Crystal  Case  Method  Remark  Result
amorphous Ga₂O₃  Ga atom (with a share of the trapped electrons; neighbours O at 1.86, 1.87 and 1.93 Å; nearest metal Ga at 2.39 Å; 2.81 Å from the defect) at interstitial H (charge -1; as a hydroxyl; nearest metals Ga at 2.5 Å, Ga at 2.5 Å, Ga at 2.8 Å, Ga at 3.0 Å and Ga at 3.0 Å)  HSE06 ΔSCF on r2SCAN geometries  not checked against measurements; a learned potential made the glass; metals trap two of the electrons, and in HSE06 such forms are almost never as stable as charge +1; includes a lasting rearrangement of the glass; without the cell's charged background, about 0.2 eV higher per unit of positive charge  Ga 2p core-level binding energy shift relative to the Ga average in the defect-free film -0.70 eV
InGaZnO₄ (amorphous, quench rate = 270 K/ps)  Ga atom (neighbours O at 1.82, 1.84, 1.86, 2.02 and 2.24 Å; nearest metal Zn at 2.99 Å; 2.67 Å from the defect) at interstitial H (charge +1; as a hydroxyl; nearest metals Zn at 2.6 Å, Ga at 2.7 Å, In at 2.7 Å, Zn at 2.7 Å and Zn at 2.8 Å)  HSE06 ΔSCF on r2SCAN geometries  not checked against measurements; a learned potential made the glass; without the cell's charged background, about 0.2 eV higher per unit of positive charge  Ga 2p core-level binding energy shift relative to the Ga average in the defect-free film 0.28 eV
amorphous InGaZnO_x (In/Ga/Zn molar ratio 1/2/1)  Ga atom (neighbours O at 1.84, 1.84 and 1.86 Å; H at 1.66 Å; nearest metal In at 3.01 Å; 1.66 Å from the defect) at an O vacancy holding one H (charge +1; as H on metal; the missing O was bonded to 1 In, 1 Ga and 1 Zn; nearest metals Ga at 1.8 Å, In at 2.1 Å, Zn at 2.5 Å, Ga at 2.8 Å and Zn at 3.4 Å)  LAK ΔSCF on r2SCAN geometries  not checked against measurements; a learned potential made the glass; without the cell's charged background, about 0.2 eV higher per unit of positive charge  Ga 2p core-level binding energy shift relative to the Ga average in the defect-free film 0.04 eV
amorphous In-Ga-Zn oxide (In:Ga:Zn = 1:3:6)  Ga atom (neighbours O at 1.83, 1.83 and 1.86 Å; H at 1.63 Å; nearest metal Zn at 3.02 Å; 1.63 Å from the defect) at an O vacancy holding one H (charge +1; as H on metal; the missing O was bonded to 1 Ga and 2 Zn; nearest metals Ga at 1.8 Å, Zn at 1.9 Å, Zn at 2.3 Å, Zn at 2.6 Å and Ga at 3.3 Å)  r2SCAN ΔSCF  not checked against measurements; a learned potential made the glass; without the cell's charged background, about 0.2 eV higher per unit of positive charge  Ga 2p core-level binding energy shift relative to the Ga average in the defect-free film 0.46 eV
amorphous InGaZnO_x (In/Ga/Zn molar ratio 1/1/2)  nearest metal to an H on metal at an O vacancy holding one H (charge +1)  r2SCAN ΔSCF  not checked against measurements; a learned potential made the glass; without the cell's charged background, about 0.2 eV higher per unit of positive charge; some sites include a lasting rearrangement of the glass  Ga 2p BE shift vs. the defect-free film's Ga mean (average of 5 Ga sites) 0.30 eV; lowest Ga 2p chemical shift from the mean gallium binding energy in the defect-free film (5 sites where the atom is gallium) 0.02 eV; Ga 2p chemical shift with respect to the average Ga 2p binding energy in the defect-free film, highest of 5 sites where that atom is gallium 0.60 eV; Zn 2p BE shift vs. the defect-free film's Zn mean (average of 9 Zn sites) 0.29 eV; lowest Zn 2p chemical shift from the mean zinc binding energy in the defect-free film (9 sites where the atom is zinc) -0.30 eV; Zn 2p chemical shift with respect to the average Zn 2p binding energy in the defect-free film, highest of 9 sites where that atom is zinc 0.55 eV
amorphous Ga-Zn mixed oxide with a molar Ga-to-Zn ratio of 2:1  Ga atom (neighbours O at 1.85, 1.93, 2.02 and 2.03 Å; H at 1.61 Å; nearest metal Ga at 2.72 Å; 1.61 Å from the defect) at an O vacancy holding one H (charge +1; as H on metal; the missing O was bonded to 3 Ga; nearest metals Ga at 1.9 Å, Ga at 2.4 Å, Ga at 2.6 Å, Ga at 3.0 Å and Zn at 3.3 Å)  r2SCAN ΔSCF  not checked against measurements; a learned potential made the glass; includes a lasting rearrangement of the glass; without the cell's charged background, about 0.2 eV higher per unit of positive charge  Ga 2p core-level binding energy shift relative to the Ga average in the defect-free film -0.98 eV